Calculated properties

Formula; Space group; System; Functional; Result
Ag₃Al; P6₃/mmc, #194; -; G0W0 from r2SCAN; "τe at 2 eV (G₀W₀) 11.7 fs; electron λ_inel (2 eV, G₀W₀) 11.9 nm; electron λ_inel (5 eV, G₀W₀) 3.3 nm; hot-hole lifetime at 2 eV (G0W0) 10.1 fs; hot-hole inelastic mean free path λh at 2 eV from one-shot GW 10.0 nm"
BaAlGe; P-6m2; -; G0W0 from r2SCAN; "τe at 2 eV (G₀W₀) 4.2 fs; electron λ_inel (2 eV, G₀W₀) 3.02 nm; electron λ_inel (5 eV, G₀W₀) 1.1 nm; hot-hole lifetime at 2 eV (G0W0) 4.9 fs; hot-hole inelastic mean free path λh at 2 eV from one-shot GW 1.7 nm"
Ba₃Ag₂; I4/mmm, #139; -; G0W0 from r2SCAN; "τe at 2 eV (G₀W₀) 2.8 fs; electron λ_inel (2 eV, G₀W₀) 0.8 nm; electron λ_inel (5 eV, G₀W₀) 0.5 nm; hot-hole lifetime at 2 eV (G0W0) 4.1 fs; hot-hole inelastic mean free path λh at 2 eV from one-shot GW 0.9 nm"
ScHf; Pmma, #51; start: r²SCAN; G0W0 from r2SCAN; "τe at 2 eV (G₀W₀) 4.3 fs; electron λ_inel (2 eV, G₀W₀) 1.0 nm; hot-hole lifetime at 2 eV (G0W0) 1.8 fs; hot-hole inelastic mean free path λh at 2 eV from one-shot GW 0.7 nm; electron λ_inel (5 eV, G₀W₀) 0.3 nm"